Simulation summary

HSE06 on r2SCAN geometries predicts that an O atom (bonded to 2 Ga and 1 Zn at 1.83 to 2.06 Å) in a-InGaZnO₄ at a low density of 4.75 g/cm³ (quenched structure 5, no defects) (remark: such values missed their lab check; a learned potential made the glass) has an electric quadrupole coupling constant C_Q of the O-17 nucleus of 5.64 MHz.